antipolar orthorhombic (Pbca) ZrO2 with Si on 3.12% of the cation sites, stress-free, one quasi-random Zr31SiO64 cell by r2SCAN+rVV10 -> mean q_B(Si) 3.27 e, mean q_B(Zr) 2.69 e, mean q_B(O) -1.35 e